First-principles data

| Crystal | System | Functional | Remark | Segregation energy from the same sort of site in bulk NiAl (negative if bound) at the most stable site [eV] |
|---|---|---|---|---|
| interstitial H atom at the (310) boundary of a Σ5 [001] symmetric tilt bicrystal of CsCl-type NiAl | 1.29 at/nm² of solute | PBEsol | not checked against measurements | -0.75 |